gas-phase reaction BMe2(NiPr2) → BHMe2 + iPrN=CMe2 by ωB97M-V//PBE0-D3(BJ) (remark: not checked against measurements) -> reaction enthalpy at 298 K 189.1 kJ/mol, Gibbs energy of reaction at 298 K and 1 bar 126 kJ/mol, Gibbs energy of reaction at 500 K and 1 bar 84 kJ/mol, Gibbs energy of reaction at 700 K and 1 bar 42 kJ/mol
gas-phase reaction Hf(OEt)4 + NH3 → Hf(NH2)(OEt)3 + EtOH by ωB97M-V//PBE0-D3(BJ) (remark: not checked against measurements) -> reaction enthalpy at 298 K 71.9 kJ/mol, Gibbs energy of reaction at 298 K and 1 bar 67 kJ/mol, Gibbs energy of reaction at 500 K and 1 bar 61 kJ/mol, Gibbs energy of reaction at 700 K and 1 bar 54 kJ/mol
oxidative addition Ru(tmm)(CO)2(g) + SiH2Cl2(g) → RuH(SiHCl2)(tmm)(CO)2(g), tmm: trimethylenemethane by r²SCAN-D4//ωB97X-D3(BJ) (remark: the same calculation in ωB97M-V missed its lab check on transition metals' reaction enthalpies; a species has a lower, rearranged form; the bond is only partly broken in the product) -> reaction enthalpy at 298 K -126.8 kJ/mol
gas-phase reaction Mo(NEt2)5 → MoH(NEt2)4 + EtN=CHMe by ωB97M-V//PBE0-D3(BJ) (remark: not checked against measurements) -> reaction enthalpy at 298 K 64.3 kJ/mol, Gibbs energy of reaction at 298 K and 1 bar -6 kJ/mol, Gibbs energy of reaction at 500 K and 1 bar -51 kJ/mol, Gibbs energy of reaction at 700 K and 1 bar -96 kJ/mol
gas-phase reaction CF3C(O)CCOH → OHCCCO + CF3 by RPBE//PBE0-D3(BJ) (remark: not checked against measurements) -> reaction enthalpy at 298 K 221.1 kJ/mol
vapor-phase conversion of IrF6 to Ir(N(CH3)2)F5 by protonolysis with HN(CH3)2 (byproduct HF) by PW6B95-D3(BJ)//ωB97X-D3(BJ) (remark: the same calculation in ωB97M-V missed its lab check on transition metals' reaction enthalpies; spin-contaminated; strong spin-orbit coupling is left out) -> reaction enthalpy at 298 K -185.8 kJ/mol
gas-phase oxidative addition Cu(hfac) + SiH4 → CuH(SiH3)(hfac), hfac: hexafluoroacetylacetonate by r²SCAN-D4//ωB97X-D3(BJ) (remark: the same calculation in ωB97M-V missed its lab check on transition metals' reaction enthalpies; a species has a lower, rearranged form; a species is a high-lying triplet, not what would really form) -> reaction enthalpy at 298 K 136.6 kJ/mol
homogeneous gas reaction in which TaF5 and TiCl4 swap ligands to yield TaClF4 and TiCl3F by CCSD(T)//ωB97X-D3(BJ) (remark: not checked against measurements) -> reaction enthalpy at 298 K 15.7 kJ/mol
gas-phase reaction Ru(C2H5)Cp(CO)2 + cyclo[NHSiH2NHSiH2] → Ru(NHSiH2NHSiH2CH2CH3)Cp(CO)2, second reactant: a molecular model of a silazane ring of two Si; surface modeled: silicon nitride by ωB97M-V//ωB97X-D3(BJ) (remark: not checked against measurements; a structure keeps a stray imaginary mode) -> reaction enthalpy at 298 K -27.6 kJ/mol, Gibbs energy of reaction at 100 °C and 1 bar 33.5 kJ/mol, Gibbs energy of reaction at 200 °C and 1 bar 51.2 kJ/mol, Gibbs energy of reaction at 300 °C and 1 bar 68.9 kJ/mol, Gibbs energy of reaction at 400 °C and 1 bar 86.6 kJ/mol
the gas-phase silylation ZrCl4 + SiH4 → Zr(SiH3)Cl3 + HCl by r²SCAN-D4//ωB97X-D3(BJ) (remark: not checked against measurements) -> reaction enthalpy at 298 K 202.6 kJ/mol
gas-phase reaction Sc(iBu)3 → ScH(iBu)2 + Me2C=CH2 by PBE0-D3(BJ) (remark: not checked against measurements) -> reaction enthalpy at 298 K 110.3 kJ/mol, reaction entropy at 298 K and 1 bar 168 J/(mol K)
homogeneous gas reaction in which TaF5 and Al(CH3)3 swap ligands to yield Ta(CH3)F4 and Al(CH3)2F by r²SCAN-D4//ωB97X-D3(BJ) (remark: not checked against measurements) -> reaction enthalpy at 298 K -31.9 kJ/mol
gas-phase reaction Al(Me-amd)Cl2 → Al(CH3)Cl2 + CH3NCNCH3, Me-amd: N,N'-dimethylacetamidinate by ωB97M-V//PBE0-D3(BJ) (remark: not checked against measurements) -> reaction enthalpy at 298 K 282.1 kJ/mol
the gas-phase reaction CH3NC(CH3)NCO → CH3C(N)NCO + CH3 by ωB97M-V//PBE0-D3(BJ) (remark: not checked against measurements) -> reaction enthalpy at 298 K 333.5 kJ/mol
gas-phase reaction Ir(MeCp)(chd) → Ir(MeCp) + chd, chd: 1,3-cyclohexadiene by RPBE//PBE0-D3(BJ) (remark: not checked against measurements) -> reaction enthalpy at 298 K 382.7 kJ/mol
gas-phase conversion of TaBr5 to Ta(HCOO)Br4 via protonolysis by HCOOH with release of HBr by r²SCAN-D4//ωB97X-D3(BJ) (remark: the same calculation in ωB97M-V missed its lab check on transition metals' reaction enthalpies) -> reaction enthalpy at 298 K -23.4 kJ/mol
homogeneous gas reaction in which AlF3 and BCl3 swap ligands to yield AlClF2 and BCl2F by r²SCAN-D4//ωB97X-D3(BJ) (remark: not checked against measurements) -> reaction enthalpy at 298 K -38.7 kJ/mol
the gas-phase reaction Sn(tBu)(NMe2)3 + H2O → Sn(NMe2)3(OH) + isobutane by r²SCAN-D4//PBE0-D3(BJ) (remark: not checked against measurements) -> reaction enthalpy at 298 K -58.2 kJ/mol
gas-phase reaction HfCl4 + Si(NH2)(OSiH3)3 → Hf(NHSi(OSiH3)3)Cl3 + HCl, second reactant: a molecular model of an amino group on oxide; surface modeled: silicon oxynitride by ωB97M-V//ωB97X-D3(BJ) (remark: not checked against measurements; the pair has a much lower bound form, so the molecule may stay on the site instead; the new group bends back onto the metal, which a surface may not allow) -> reaction enthalpy at 298 K 21.1 kJ/mol, Gibbs energy of reaction at 100 °C and 1 bar 41.5 kJ/mol, Gibbs energy of reaction at 200 °C and 1 bar 47.2 kJ/mol, Gibbs energy of reaction at 300 °C and 1 bar 52.8 kJ/mol, Gibbs energy of reaction at 400 °C and 1 bar 58.3 kJ/mol
the gas-phase protolysis ScCl3 + HCOOH → Sc(HCOO)Cl2 + HCl by CCSD(T)//ωB97X-D3(BJ) (remark: the same calculation in ωB97M-V missed its lab check on transition metals' reaction enthalpies) -> reaction enthalpy at 298 K -66.6 kJ/mol
gas-phase reaction Ni(EtCp)2 → NiH(EtCp) + cyclo[C(CHCH3)CHCHCHCH] by ωB97M(2)//PBE0-D3(BJ) (remark: not checked against measurements) -> reaction enthalpy at 298 K 296.8 kJ/mol
gas-phase reaction AlH2(dmap) → AlH2(CH3N(CH2)CH3) + CH3CHO, dmap: 1-dimethylamino-2-propoxide by r²SCAN+rVV10//PBE0-D3(BJ) (remark: not checked against measurements) -> reaction enthalpy at 298 K 254.5 kJ/mol
gas-phase reaction Ti(C5Me5)(OMe)3 + H2O → Ti(OH)(OMe)3 + C5Me5H by PBE0-D3(BJ) (remark: not checked against measurements) -> reaction enthalpy at 298 K 19.8 kJ/mol, reaction entropy at 298 K and 1 bar 69 J/(mol K)
the gas-phase reaction SnH3(OiPr) → SnH2 + iPrOH by ωB97M-V//PBE0-D3(BJ) (remark: not checked against measurements) -> reaction enthalpy at 298 K 92.3 kJ/mol, Gibbs energy of reaction at 298 K and 1 bar 46 kJ/mol, Gibbs energy of reaction at 500 K and 1 bar 14 kJ/mol, Gibbs energy of reaction at 700 K and 1 bar -18 kJ/mol